{"formula": "V_Si near the interface of a pseudomorphic Si0.75Ge0.25 epilayer on Si(001)", "case": "4.8 Å from interface 1 into the Si, bonded to 4 Si atoms", "xc": "HSE", "remark": "one site in one model; one charge is only metastable; this method missed its lab check", "vertical trap level above EV of Si0.75Ge0.25, charge state +2 → +1 [eV]": -0.07, "Franck-Condon relaxation energy in charge state +1 after the vertical transition from +2 [eV]": 0.12, "ΔQ = (Σ mi ΔR_i²)^½ between charge states +2 and +1 [amu^½ Å]": 4.2}
{"formula": "an isolated pair of neutral S and Co atoms", "case": "lowest electronic state found, relative to the separate atoms", "xc": "scalar-relativistic CCSD(T)", "remark": "not checked against measurements; less sure, as one determinant describes the pair poorly", "pair potential V(r) at r = 0.35 Å [eV]": 2294.0, "pair potential V(r) at r = 1.8 Å [eV]": -2.722}
{"formula": "aqueous reaction of water with the Ta2O5 model cluster TaO(OH)2-OTaO(OH)2 that breaks the Ta–O bond", "case": "microsolvated by 3 additional waters, hydrolysis in pure water", "xc": "PBE0-D3(BJ)/SMD//B3LYP-D4", "remark": "this method missed its lab check; the change with temperature is unreliable; the metal has fewer neighbors than in many solids, so may react far more easily than its film; the metal may hold too few waters; ωB97M-V's barriers on metals are below measured ones; forms with a further bridge, which can be much lower, were left out", "log10 of the Eyring rate constant per bond (s⁻¹) in pure water at 80 °C": 4.4, "log10 of the Eyring rate constant per bond (s⁻¹) in pure water at 160 °C": 6.0}
{"formula": "oxygen vacancy (V_O) close to the interface between amorphous HfO2 and amorphous SiO2", "case": "1.5 Å into the amorphous SiO2 from interface 1, total charge +1, reaction: H in the O vacancy → the vacancy + H on a nearby anion", "xc": "r²SCAN + harmonic transition-state theory", "remark": "one path at one site in one model; more than one step, with one saddle converged; only H's modes are counted; no tunnelling; not checked against measurements", "ratio of forward rate constants for H and D, kf(H)/kf(D), at 125 °C": 2.0, "ratio of forward rate constants for H and D, kf(H)/kf(D), at 400 °C": 1.7, "H/D KIE for the reverse step at 125 °C": 3.8, "H/D KIE for the reverse step at 400 °C": 2.4}
{"formula": "zinc blende ZnSe", "case": "Hf incorporated on the Zn sublattice (HfZn)", "xc": "r²SCAN with HSE06 band edges + a polaron self-interaction correction", "remark": "such peaks were too low in GaN", "free-to-bound emission peak (radiative hole capture, initial q = +1) [eV]": 1.40}
{"formula": "otherwise H-covered (11-20) surface of 4H-SiC", "case": "reaction H2(g) + Cl* → H* + HCl(g) (exchange with a surface group; the two bonds swap partners) at a surface Si atom, C-H at a neighbouring site, 1.07 nm² periodic surface cell", "xc": "r²SCAN+rVV10", "remark": "not checked against measurements", "E_ads before reaction (negative = bound) [eV]": -0.05, "overall reaction energy, from separated reactants to separated products [eV]": 1.01, "reaction energy ΔE, separated reactants → adsorbed products (before desorption) [eV]": 0.83, "energy cost of desorbing the gaseous product from the surface [eV]": 0.18}
{"formula": "pristine (0001) facet of Ru", "case": "ordered monolayer of the carboxylic acid C7H6O2 (R-COOH → RCOO* + ½ H2, R = phenyl)", "xc": "optB88-vdW on rev-vdW-DF2 geometries", "remark": "this kind of calculation missed its lab check", "SAM packing density with the lowest energy per adsorbate (3.17 vs 3.97 vs 4.54) [molecules/nm²]": 3.97}
{"formula": "α-quartz SiO2(0001) with a geminal silanol density of 9.7 nm⁻²", "case": "etch step (*O)SiF3 + COF2(g) → *OCOF + SiF4(g) (COF2 breaking the last Si-O back bond; once the site has reacted with 1 HF), periodic slab with a lateral area of 1.44 nm²", "xc": "r²SCAN+rVV10", "change in zero-point energy from the adsorbed reactant to the transition state [eV]": 0.00, "change in zero-point energy from the separated reactants to the transition state [eV]": 0.03, "change in zero-point energy upon adsorption, before reaction [eV]": 0.03, "change in zero-point energy from isolated reactants to isolated products [eV]": 0.01}
{"formula": "rutile TiO2", "case": "Bi incorporated on the Ti sublattice (BiTi), using elemental reference phases for the atomic chemical potentials", "xc": "HSE", "remark": "a hybrid suits this metal reservoir poorly; not checked against measurements", "formation energy for EF in the middle of the band gap [eV]": 7.65, "most stable charge state with the Fermi level at midgap [e]": 1, "ΔEf(q = +1) with the Fermi energy at the VBM [eV]": 5.95, "ΔEf(q = -1) with the Fermi energy at the VBM [eV]": 9.92}
{"formula": "SiN* dissociation to N* + Si* over Si-terminated NiSi2(111)", "xc": "optB88-vdW//rev-vdW-DF2", "remark": "the same calculation in rev-vdW-DF2 missed its lab check; the surface itself rearranges", "energy barrier for the surface reaction from the adsorbed initial state [eV]": 1.07}
{"formula": "6-atom Mo cluster on the bare α-MoO3(010) surface", "case": "not reacted with the substrate", "xc": "HSE06+D3(BJ)//r²SCAN+rVV10", "remark": "the same calculation in r2SCAN+rVV10 missed its lab check; an atom lies within the surface; a larger cell may hold a lower, longer shape; the program warned about an electronic state; the flat form isn't level", "energy of the heaped or upright form less the flat-lying form [eV]": -1.64}
{"formula": "trigonal Hg7Rb2", "sg": "P-3m1", "case": "crystal structure from r2SCAN", "xc": "LAK + Boltzmann transport with a constant mean free path", "remark": "the same calculation in r2SCAN missed its lab check", "295 K Hall concentration (unsigned, from the mean Hall coefficient) [×10²² cm⁻³]": 1.84, "ratio of Hall mobility to mean free path (in nm) at 295 K [cm²/Vs]": 1.07}